DFT results

A (001) slab of diamond-cubic germanium (slab thickness 7.2 Å, H-passivated) was studied in PBE, where its slab thickness between the outermost non-H nuclei equals 5.650 Å and its smallest separation between two non-hydrogen atoms equals 2.471 Å.
A (010) slab of monoclinic Ge<sub>4</sub>Si<sub>3</sub>C [Cm] (t<sub>film</sub> = 9.4 Å) was studied in PBEsol, where its conduction band minimum below the vacuum level equals 4.63 eV.
Within LDA, the (110) surface of Pb5S4Se [I4/mmm] (11.8 Å film) is found to have a conduction band minimum below the vacuum level of 3.69 eV.
Within optB88-vdW, a neutral vacant gold site in yuanjiangite (AuSn) (32-atom simulation cell) is found to have a D(E) averaged from about 0.4 eV below to about 0.4 eV above E<sub>F</sub> of 0.366 states/eV per atom.
Within PBE, a (100) slab of orthorhombic ordered PdGe<sub>0.5</sub>Si<sub>0.5</sub> [Pmn2<sub>1</sub>] (t<sub>film</sub> = 6.9 Å) is found to have a D(E) averaged from about 0.2 eV below to about 0.2 eV above E<sub>F</sub> of 0.376 states/eV per atom.
Within LDA, a sheet of 1T-TiSe2 [P-3m1] (2 layers) is found to have a cleavage energy of 0.34 J m⁻².
Within r²SCAN, a zinc substitutional on gallium in luzonite-type In<sub>0.25</sub>Ga<sub>0.75</sub>As (substitution level 1/12) (remark: doubtful) is found to have a ΔE<sub>sub</sub> of 0.64 eV.
Within PBEsol, a (0001)-oriented slab of ruthenium (Ru) (around 13 angstroms thick, outermost ruthenium swapped out for iron) (remark: doubtful) is found to have an average nearest-neighbor distance of 2.575 Å and a nearest-neighbor distance between a substituted site and the rest of the film of 2.552 Å.
A neutral vacant hafnium site (next to 3 C and 3 N) in trigonal Hf<sub>3</sub>CN<sub>2</sub> [P-3m1] (supercell size: 24 atoms, reference: pure elements) was studied in PBE, where its defect formation enthalpy ΔH<sub>f</sub> equals 4.34 eV.
A (110) slab of cubic potassium iodide (KI) [Pm-3m] (t<sub>film</sub> = 6.1 Å) was studied in r²SCAN (remark: doubtful: it includes the strain energy of another functional's geometry), where its surface energy per unit area equals 0.15 J m⁻². Experiment gives KI (Fm-3m) a surface energy of 0.139 J/m² ((001) face, extrapolated to 0 K, cleavage or contact angle).
Within PET-OMat-S (machine-learned potential), CoNi3Si8 [Pm-3m] is found to have a V/N of 13.1 Å³/atom.
Within PET-OMAD-S (machine-learned potential), Ti2Mo2CN [I-4m2] (remark: without LO-TO splitting) is found to have a top zone-centre optical mode of 761 cm⁻¹.
Within PBE, a (11-20) slab of rhombohedral Be<sub>3</sub>HgS<sub>2</sub>Se<sub>2</sub> [R3m] (t<sub>film</sub> = 5.5 Å) is found to have a calculated band gap E<sub>g</sub> of 1.44 eV.
tetragonal Ta<sub>2</sub>NbC<sub>3</sub> (tantalum niobium carbide) [I4/mmm] was studied in PBE (remark: without LO-TO splitting), where its top zone-centre optical mode equals 613 cm⁻¹.
Within LDA, cubic Ca<sub>6</sub>Ge<sub>2</sub>SO [Fm-3m] is found to have an enthalpy of formation of -1.44 eV atom⁻¹.
Within SevenNet-l3i5 (machine-learned potential), AgAlSb4O12 [P2/m] is found to have an enthalpy of formation of -1.37 eV atom⁻¹.
Within HSE06@PBE, WMo3Se6Te2 [Pm] is found to have a calculated band gap E<sub>g</sub> of 1.18 eV.
A sheet of InGaSSe [R3m] (1 layer) was studied in rSCAN, where its calculated band gap E<sub>g</sub> equals 2.30 eV.
Within PBE, the (100) surface of ZrGeSb [P4/nmm] (3.8 Å film) (remark: doubtful: it includes the strain energy of another functional's geometry) is found to have a surface energy per unit area of 1.18 J m⁻².
trigonal Al<sub>3</sub>PAs<sub>2</sub> [P3m1] was studied in PBE0@PBE, where its calculated band gap E<sub>g</sub> equals 2.73 eV.
tetragonal ordered Cs<sub>0.25</sub>K<sub>0.75</sub> [P4/mmm] was studied in PBEsol, where its D(E) averaged from about 0.4 eV below to about 0.4 eV above E<sub>F</sub> equals 0.887 states/eV per atom.
As substituting for Si in PdSi [P213] (1 in 16) was studied in r²SCAN, where its a equals 4.864 Å, its avg. dopant–NN distance (13 neighbors) equals 2.864 Å and its per-atom volume change ΔV/V<sub>0</sub> equals 1.198 %.
Within PBEsol, a neutral S-on-Te antisite in Zn2STe [R3m] (28-atom cell) is found to have a calculated largest spacing between adjacent energy levels near the Fermi level of 0.493 eV and a calculated electronic gap between occupied and empty levels of 0.493 eV. As measured, undoped ZnS0.5Te0.5 (alloy) has a band gap of 2.36 eV.
Within PBE, a silicon substitutional on gallium in rhombohedral In<sub>2</sub>GaAlO<sub>6</sub> (indium gallium aluminum oxide) [R3] (substitution level 1/4) is found to have an a of 5.256 Å, a c-axis length of 13.72 Å, an avg. dopant–NN distance (6 neighbors) of 1.859 Å and a per-atom volume change ΔV/V<sub>0</sub> of -0.516 %.